DFT results

At the HSE06 hybrid DFT level, C10H14MnO12 (C2/c, no. 15) shows a calculated band gap of 3.85 eV.

According to HSE06 hybrid DFT, TlAg2CaF8 (P2/m, no. 10) has a calculated band gap of 0.22 eV.

At the HSE06 hybrid DFT level, Cu2IrCl8 (P-1) shows a calculated band gap of 0.75 eV.

At the r2SCAN meta-GGA level, ordered Sr0.95Ca0.05 (P4/mmm, no. 123) shows a calculated band gap of 0.00 eV.

According to HSE06 hybrid DFT, barium monoferrite (BaFe2S4) has a calculated band gap of 2.36 eV.

At the HSE06 hybrid DFT level, barium tin tetrafluoride (BaSnF4) (R-3m, no. 166) shows a calculated band gap of 4.88 eV.

At the HSE06 hybrid DFT level, CsKRhF6 (P312) shows a calculated band gap of 2.37 eV.

According to HSE06 hybrid DFT, Rb2Li2PaS4 (C2/m, no. 12) has a calculated band gap of 2.16 eV.

According to r2SCAN+rVV10, KLi(NH2)2 (Pnma, no. 62) has a calculated band gap of 3.19 eV.

According to HSE06 hybrid DFT, ZnGeF6 (Fm-3m) has a calculated band gap of 6.94 eV.

At the HSE06 hybrid DFT level, FeSeS (Pmn21, no. 31) shows a calculated band gap of 1.87 eV.

At the HSE06 hybrid DFT level, RbAg(NO3)2 (P21/c, no. 14) shows a calculated band gap of 4.33 eV.

At the HSE06 hybrid DFT level, AgCd2(BO3)2 (P-1, no. 2) shows a calculated band gap of 1.94 eV.

At the GW (G₀W₀@r2SCAN) level, BaCaCdSb2 (Cmc21, no. 36) shows a calculated band gap of 1.07 eV.

According to HSE06 hybrid DFT, TaSe4 (P4/mcc, no. 124) has a calculated band gap of 0.00 eV.

According to r2SCAN+U, Li2MnV(PO4)2F2 (P-1, no. 2) has a calculated band gap of 0.91 eV.